First-principles data

Crystal & Symmetry & System & Functional & Result & observed \\
\hline
NiAs-type SnPt & No. 194 & - & r²SCAN+SOC & near-Fermi-level density of states (DOS, window half-width ≈ 0.4 eV) 0.345 states/eV per atom & - \\
Ta$_5$B$_2$Si & No. 69 & point defect $\mathrm{Sn_{Si}}$, substituted fraction x = 1/4 & MS1 & near-Fermi-level density of states (DOS, window half-width ≈ 0.4 eV) 0.331 states/eV per atom & - \\
Ge$_6$SiC & No. 160 & - & HSE & near-Fermi-level density of states (DOS, window half-width ≈ 0.4 eV) 0.050 states/eV per atom & - \\
La3Cu4P4 & Immm & neutral C interstitial, 33-atom cell & GGA-PBEsol & near-Fermi-level density of states (DOS, window half-width ≈ 0.4 eV) 0.354 states/eV per atom & - \\
IrMo$_3$ & No. 223 & point defect $\mathrm{Hf_{Mo}}$, substituted fraction x = 1/24 & HSEsol & near-Fermi-level density of states (DOS, window half-width ≈ 0.4 eV) 0.870 states/eV per atom & - \\
Y$_6$As$_2$PS$_3$ & No. 2 & point defect $\mathrm{V_{As}}^{0}$, 36-atom host supercell & r²SCAN+SOC & near-Fermi-level density of states (DOS, window half-width ≈ 0.4 eV) 0.335 states/eV per atom & - \\
Cu$_3$SbS$_4$ & No. 31 & - & GGA-PBEsol & near-Fermi-level density of states (DOS, window half-width ≈ 0.4 eV) 0.334 states/eV per atom & - \\
NbIr & P4/mmm & - & HSE & near-Fermi-level density of states (DOS, window half-width ≈ 0.4 eV) 0.660 states/eV per atom & - \\
ZnAuZr$_2$ & No. 139 & point defect $\mathrm{Zr_{i}}^{0}$, 32-atom host supercell & GGA-PBEsol & near-Fermi-level density of states (DOS, window half-width ≈ 0.4 eV) 0.861 states/eV per atom & - \\
VSn2TaSe8 & P2/m & - & r²SCAN+D3(BJ) & near-Fermi-level density of states (DOS, window half-width ≈ 0.4 eV) 0.404 states/eV per atom; spin polarization ratio near the Fermi energy 39.12 %; largest single-site spin moment (m$_{max}$) 1.478 μB & - \\
Bi$_4$InBa & No. 216 & point defect $\mathrm{Sb_{Bi}}$, x_Sb = 6.25% & GGA-PBEsol & near-Fermi-level density of states (DOS, window half-width ≈ 0.4 eV) 0.509 states/eV per atom & - \\
Cr$_6$LaS$_8$ & No. 148 & point defect $\mathrm{P_{S}}$ (3-fold site), substituted fraction x = 1/16 & HSE & near-Fermi-level density of states (DOS, window half-width ≈ 0.4 eV) 0.219 states/eV per atom & - \\
ordered Hf$_{0.5}$Zr$_3$Ti$_{2.5}$FeSe$_2$ & No. 8 & - & mBEEF & near-Fermi-level density of states (DOS, window half-width ≈ 0.4 eV) 0.744 states/eV per atom & - \\
Ag$_2$PdMg$_4$ & No. 166 & - & mBEEF & near-Fermi-level density of states (DOS, window half-width ≈ 0.4 eV) 0.317 states/eV per atom & - \\
Ni$_3$Pd$_3$GeSi$_2$ & No. 157 & - & vdW-DF & near-Fermi-level density of states (DOS, window half-width ≈ 0.4 eV) 0.278 states/eV per atom & - \\
Al$_2$Cu$_4$TiSc & No. 123 & - & r²SCAN+rVV10 & near-Fermi-level density of states (DOS, window half-width ≈ 0.4 eV) 0.296 states/eV per atom & - \\
Nb2C & P-3m1 & - & vdW-DF-cx & near-Fermi-level density of states (DOS, window half-width ≈ 0.4 eV) 0.546 states/eV per atom & - \\
L12 Rh$_3$Ta & - & point defect $\mathrm{Zr_{Ta}}$, substituted fraction x = 1/8 & GGA-PBEsol & near-Fermi-level density of states (DOS, window half-width ≈ 0.4 eV) 0.637 states/eV per atom & - \\
Al$_2$B$_5$N$_5$As$_2$ & No. 160 & point defect $\mathrm{P_{N}}$ (site 4 of 5), x_P = 20% & rVV10 & near-Fermi-level density of states (DOS, window half-width ≈ 0.4 eV) 0.088 states/eV per atom & - \\
Ni$_4$CoSi$_{10}$ & No. 12 & point defect $\mathrm{Co_{Si}}^{0}$ (site 3 of 5), 45-atom host supercell & HSE & near-Fermi-level density of states (DOS, window half-width ≈ 0.4 eV) 0.169 states/eV per atom; spin polarization ratio near the Fermi energy -1.36 %; net spin magnetic moment per cell 2.136 μB; largest single-site spin moment (m$_{max}$) 1.915 μB & - \\
Sc$_{10}$Sb$_3$Te$_3$ & No. 189 & point defect $\mathrm{In_{Sc}}$ (next to 3 Sb, 2 Sc and 3 Te), substituted fraction x = 1/20 & HSE & near-Fermi-level density of states (DOS, window half-width ≈ 0.4 eV) 0.570 states/eV per atom & - \\
manganese aluminum & No. 221 & - & WC & near-Fermi-level density of states (DOS, window half-width ≈ 0.4 eV) 0.977 states/eV per atom; spin polarization ratio near the Fermi energy -77.01 %; largest single-site spin moment (m$_{max}$) 1.835 μB & MnAl (τ, P4/mmm): ordered moment 1.94 μB (for Mn) \\
Sn$_3$Pd$_4$ScBa$_2$ & No. 115 & point defect $\mathrm{Pd_{Sn}}^{0}$ (5-fold site), 30-atom host supercell & GGA-PBEsol & near-Fermi-level density of states (DOS, window half-width ≈ 0.4 eV) 0.666 states/eV per atom & - \\
Cu$_2$Pt & No. 141 & - & r²SCAN+SOC & near-Fermi-level density of states (DOS, window half-width ≈ 0.4 eV) 0.505 states/eV per atom & - \\
Y$_8$SiBi$_3$Te$_4$ & No. 166 & - & HSE & near-Fermi-level density of states (DOS, window half-width ≈ 0.4 eV) 0.310 states/eV per atom & - \\
HfSc$_2$N$_3$ & No. 164 & point defect $\mathrm{P_{N}}$ (next to 3 Hf and 3 Sc), substituted fraction x = 1/12 & DFT-LDA & near-Fermi-level density of states (DOS, window half-width ≈ 0.4 eV) 0.190 states/eV per atom & - \\
Mg3Sc3Rh2 & P-62m & neutral Sc-on-Mg antisite, 24-atom cell & HSE & near-Fermi-level density of states (DOS, window half-width ≈ 0.4 eV) 0.557 states/eV per atom & - \\
La9Co2Sn3 & P-3m1 & - & r²SCAN+rVV10 & near-Fermi-level density of states (DOS, window half-width ≈ 0.4 eV) 0.806 states/eV per atom & - \\
ScAgZn2 & F-43m & neutral Sc vacancy, 32-atom cell & r²SCAN+SOC & near-Fermi-level density of states (DOS, window half-width ≈ 0.4 eV) 0.404 states/eV per atom & - \\
Ga$_4$PtRh & No. 123 & point defect $\mathrm{Al_{Ga}}$, substituted fraction x = 1/16 & DFT-LDA & near-Fermi-level density of states (DOS, window half-width ≈ 0.4 eV) 0.447 states/eV per atom & - \\
Zr2Ta2WC5 & C2/m & - & rev-vdW-DF2 & near-Fermi-level density of states (DOS, window half-width ≈ 0.4 eV) 0.283 states/eV per atom & - \\
ordered YCu$_2$Ga$_{0.5}$Al$_{1.5}$ & No. 115 & - & r²SCAN & near-Fermi-level density of states (DOS, window half-width ≈ 0.4 eV) 0.440 states/eV per atom & - \\